{"formula": "tantalum niobium carbide (Ta4NbC5)", "sg": "P-6m2", "xc": "r²SCAN", "density of states within about 0.2 eV of the Fermi level [states/eV per atom]": 0.772, "shear modulus (Hill average) [GPa]": 132.9, "Young's modulus (Hill average) [GPa]": 347.3, "elastic constant C11 [GPa]": 528.3, "elastic constant C12 [GPa]": 175.5, "elastic constant C13 [GPa]": 135.0}
{"formula": "calcium hafnium nickel carbide (CaHfNi2C2)", "sg": "P-4m2", "case": "biaxial ε_∥ = -1%, (001) plane", "xc": "AM05", "density of states within about 0.2 eV of the Fermi level [states/eV per atom]": 0.457, "energy relative to the unstrained cell [meV/atom]": 3.672, "mean in-plane stress, positive in tension [GPa]": -4.146}
{"formula": "Cd3SeTe2", "sg": "P-3m1", "xc": "LDA", "density of states within about 0.2 eV of the Fermi level [states/eV per atom]": 0.382}
{"formula": "Re2S3Se", "sg": "P3m1", "case": "at 1.5 GPa", "xc": "PBE+D3(BJ)", "density of states within about 0.2 eV of the Fermi level [states/eV per atom]": 0.745}
{"formula": "ThPd2Si2", "sg": "I4/mmm", "case": "+0.8% biaxial strain in the (001) plane", "xc": "LAK", "density of states within about 0.2 eV of the Fermi level [states/eV per atom]": 0.414}
{"formula": "Sn3Ge2C", "sg": "Imm2", "xc": "PBEsol", "density of states within about 0.2 eV of the Fermi level [states/eV per atom]": 0.112}
{"formula": "Ga4PbSi", "sg": "R3m", "case": "+2% uniaxial strain along [0001], other dimensions held", "xc": "PBEsol", "density of states within about 0.2 eV of the Fermi level [states/eV per atom]": 0.434, "energy relative to the unstrained cell [meV/atom]": 1.223, "uniaxial stress, positive in tension [GPa]": 1.201}
{"formula": "V2GeO", "sg": "Cmmm", "case": "under 16 GPa", "xc": "LDA", "density of states within about 0.2 eV of the Fermi level [states/eV per atom]": 0.548}